HSE06+D3 predicts that monoclinic SrBi₂O₄ (C2/m, #12) ((100) plane strained biaxially by -3%) has a longest distance from Bi to its first shell of neighbours of 2.226 Å and a strain normal to the (100) plane of 0.950 %.
r²SCAN gives trigonal PtCoNi (P3m1, #156) an elastic constant C13 of 142.1 GPa, an elastic constant C33 of 340.2 GPa, an elastic constant C44 of 38.60 GPa, a largest spin moment on one atom of 2.109 μB, a Poisson's ratio (Hill average) of 0.360 and a longitudinal speed of sound in a polycrystal of 4.847 km/s.
WC gives hexagonal Pt₆HfGe₄ (P6̄m2, #187) a density of states within about 0.4 eV of the Fermi level of 0.358 states/eV per atom.
PBEsol predicts that orthorhombic TaRuCoAl (Pmmm, #47) (same cell size and shape as TaRuCoCu) has a density of states within about 0.2 eV of the Fermi level of 0.572 states/eV per atom, a mean Fermi velocity of 3.885 10⁵ m/s and a largest spin moment on one atom of 0.000 μB.
r²SCAN predicts that cubic NbRh₄Al (F4̄3m, #216) has a density of states within about 0.2 eV of the Fermi level of 0.807 states/eV per atom, a shear modulus (Hill average) of 74.80 GPa, a Young's modulus (Hill average) of 202.6 GPa, an elastic constant C11 of 318.2 GPa, an elastic constant C12 of 188.0 GPa and an elastic constant C44 of 82.07 GPa.
LDA gives cubic WCo₇ (Fm3̄m, #225) ((001) plane strained biaxially by +2%) a volume of 10.7 Å³ per atom.
r2SCAN+rVV10 predicts that tetragonal CIN (P4/nmm, #129) (same cell size and shape as CBrN) has a mean electron mass of 1.29 electron masses.
LDA predicts that tetragonal NaCu₂VS₄ (P4̄2m, #111) (+2.4% strain along the [110] axis, no transverse cell relaxation) has a mean electron mass of 2.46 electron masses.